Calculated properties

Crystal  Symmetry  System  Method  Remark  Result
NbMo₄SSe₉  -  neutral molybdenum on the selenium site (site 2 of 5) in a sheet, 30-atom host supercell  vdW-DF-C09  -  density of states within about 0.4 eV of the Fermi level 0.153 states/eV per atom
Sc4Ru2NiGa  R-3m  neutral Sc-on-Ni antisite, 32-atom cell  DFT-PBEsol  -  density of states within about 0.4 eV of the Fermi level 0.656 states/eV per atom
ordered La₄SbSe₂.₅S₀.₅  No. 69  dopants on nearby sites  DFT-PBEsol  -  density of states within about 0.4 eV of the Fermi level 0.565 states/eV per atom; interaction energy of the pair (negative for attraction) -0.016 eV
W3ReSe8  Pmm2  Mo substituting for W (site 3 of 3), 1 in 6  mBEEF  doubtful: the average over energy may be far from the value at the Fermi level itself, and can even change the other way  density of states within about 0.4 eV of the Fermi level 0.215 states/eV per atom
TiPd₄Au₃  No. 12  indium substituting for gold (next to 4 Au and 8 Pd), 1-in-12 replacement  DFT-PBEsol  -  density of states within about 0.4 eV of the Fermi level 0.522 states/eV per atom
Fe₆PtPdNi₄  No. 99  silver substituting for nickel (site 1 of 4), 12.5% Ag doping  DFT-PBEsol  -  density of states within about 0.4 eV of the Fermi level 0.798 states/eV per atom; spin polarisation near the Fermi level -47.47 %; net spin moment of the cell 38.38 μB; largest spin moment on one atom 2.789 μB
Sr₂Ca₆RhAg  No. 225  lanthanum substituting for strontium, 1-in-8 replacement  DFT-r2SCAN  -  density of states within about 0.4 eV of the Fermi level 0.797 states/eV per atom
Mo₆SnSe₈  No. 148  neutral selenium vacancy (3-fold site), 30-atom host supercell  DFT-HSE06  -  density of states within about 0.4 eV of the Fermi level 0.313 states/eV per atom
Ca₄PdIn  No. 15  -  r2SCAN+SOC  -  density of states within about 0.4 eV of the Fermi level 0.619 states/eV per atom
Zr₃IrRhAuZn₃  No. 143  neutral rhodium on the zirconium site, 27-atom host supercell  v2-sregTM  -  density of states within about 0.4 eV of the Fermi level 0.584 states/eV per atom
LaRu₂AlO₆  No. 31  barium substituting for lanthanum, 1-in-4 replacement  DFT-HSE06  -  density of states within about 0.4 eV of the Fermi level 0.224 states/eV per atom
Hf4NiGe4  C2/m  V substituting for Hf (14-fold site), 1 in 12  HISS  -  density of states within about 0.4 eV of the Fermi level 0.325 states/eV per atom